First-principles data

Task: estimate the r2SCAN meta-GGA result for orthorhombic Rh2NiLa2Si3 (Amm2, no. 38).
Answer: minimum Ni–Si interatomic distance 2.37 Å, minimum Rh–Si interatomic distance 2.40 Å and minimum La–Si interatomic distance 3.10 Å

Task: estimate the r2SCAN+U result for monoclinic Ag3NiP2O8 (C2/m, no. 12).
Answer: minimum P–O interatomic distance 1.53 Å, minimum Ni–O interatomic distance 2.07 Å and minimum Ag–O interatomic distance 2.18 Å

Task: estimate the r2SCAN meta-GGA result for orthorhombic Fe2YSi3 (Cmcm, no. 63).
Answer: minimum Fe–Si interatomic distance 2.29 Å and minimum Y–Si interatomic distance 2.97 Å

Q: What does r2SCAN meta-GGA give for Na6(SO4)2IF (Fm-3m)?
A: The minimum S–O interatomic distance is 1.49 Å, the minimum Na–F interatomic distance is 2.19 Å and the minimum Na–I interatomic distance is 2.93 Å.

Task: estimate the r2SCAN meta-GGA result for tetragonal Ni5SiP (P4/mmm, no. 123).
Answer: minimum Ni–P interatomic distance 2.22 Å, first-neighbor distance r(Ni–Ni) 2.45 Å and minimum Ni–Si interatomic distance 2.45 Å

Q: What does r2SCAN meta-GGA give for monoclinic AuAg2Ba4 (C2/m, no. 12)?
A: The first-neighbor distance r(Ag–Ag) is 2.92 Å and the minimum Ba–Au interatomic distance is 3.28 Å.

Task: estimate the r2SCAN meta-GGA result for orthorhombic CuLa4N2 (Cmcm, no. 63).
Answer: minimum La–N interatomic distance 2.49 Å and minimum La–Cu interatomic distance 2.88 Å

Q: What does r2SCAN meta-GGA give for trigonal Ga3AuSc2 (P3m1, no. 156)?
A: The minimum Au–Ga interatomic distance is 2.56 Å, the first-neighbor distance r(Ga–Ga) is 2.59 Å, the minimum Sc–Au interatomic distance is 2.81 Å and the minimum Sc–Ga interatomic distance is 2.85 Å.

Task: estimate the r2SCAN meta-GGA result for MgMoNi6 (P4/mmm).
Answer: minimum Mo–Ni interatomic distance 2.50 Å, first-neighbor distance r(Ni–Ni) 2.50 Å and minimum Mg–Ni interatomic distance 2.54 Å

Task: estimate the r2SCAN meta-GGA result for orthorhombic Pd3Co (Imm2, no. 44).
Answer: minimum Co–Pd interatomic distance 2.63 Å

Task: estimate the r2SCAN meta-GGA result for monoclinic Al2PuCmO6 (Cm, no. 8).
Answer: minimum Al–O interatomic distance 1.89 Å, nearest-neighbour distance d(Cm–O) 2.39 Å and minimum Pu–O interatomic distance 2.40 Å

Task: estimate the r2SCAN meta-GGA result for orthorhombic FeMo3B3 (Cmcm, no. 63).
Answer: first-neighbor distance r(B–B) 1.86 Å, minimum Fe–B interatomic distance 2.10 Å and minimum Mo–B interatomic distance 2.30 Å

Task: estimate the r2SCAN+U+rVV10 result for hexagonal NiFrCl3 (P6_3/mmc, no. 194).
Answer: minimum Ni–Cl interatomic distance 2.42 Å and minimum Fr–Cl interatomic distance 3.62 Å

Q: What does r2SCAN meta-GGA give for trigonal CsAlS2O8 (P-3m1, no. 164)?
A: The minimum S–O interatomic distance is 1.45 Å, the minimum Al–O interatomic distance is 1.87 Å and the minimum Cs–O interatomic distance is 3.13 Å.

Q: What does r2SCAN meta-GGA give for Ba5Au (Cm)?
A: The minimum Ba–Au interatomic distance is 3.29 Å and the first-neighbor distance r(Ba–Ba) is 4.27 Å.

Task: estimate the r2SCAN+rVV10 result for orthorhombic PaPdTlS3 (Cmcm, no. 63).
Answer: minimum Pd–S interatomic distance 2.41 Å, minimum Pa–S interatomic distance 2.67 Å and minimum Tl–S interatomic distance 3.28 Å

Task: estimate the r2SCAN+rVV10 result for rhombohedral AgLaSe2 (R-3m, no. 166).
Answer: minimum Ag–Se interatomic distance 2.93 Å and minimum La–Se interatomic distance 3.00 Å

Q: What does r2SCAN meta-GGA give for tetragonal ZnPd5Ti4 (P4/mmm, no. 123)?
A: The minimum Pd–Zn interatomic distance is 2.65 Å and the minimum Ti–Pd interatomic distance is 2.76 Å.

Q: What does r2SCAN+rVV10 give for orthorhombic AlInBa2Te5 (Cmc2_1, no. 36)?
A: The minimum Al–Te interatomic distance is 2.58 Å, the minimum In–Te interatomic distance is 2.79 Å and the minimum Ba–Te interatomic distance is 3.44 Å.

Task: estimate the r2SCAN meta-GGA result for orthorhombic Mo4GaSe8 (Imm2, no. 44).
Answer: minimum Ga–Se interatomic distance 2.42 Å and minimum Mo–Se interatomic distance 2.45 Å

Task: estimate the r2SCAN meta-GGA result for orthorhombic AgCsO2 (Cmcm, no. 63).
Answer: minimum Ag–O interatomic distance 2.00 Å and minimum Cs–O interatomic distance 2.96 Å

Task: estimate the r2SCAN meta-GGA result for rhombohedral MgY3Ca3S8 (R-3m, no. 166).
Answer: minimum Mg–S interatomic distance 2.66 Å, minimum Y–S interatomic distance 2.75 Å and minimum Ca–S interatomic distance 2.81 Å

Task: estimate the r2SCAN meta-GGA result for hexagonal GaInRh (P-62m, no. 189).
Answer: minimum Rh–Ga interatomic distance 2.57 Å and minimum Rh–In interatomic distance 2.77 Å

Q: What does r2SCAN meta-GGA give for monoclinic Zr2MgSe4 (P2/m, no. 10)?
A: The minimum Mg–Se interatomic distance is 2.70 Å and the minimum Zr–Se interatomic distance is 2.71 Å.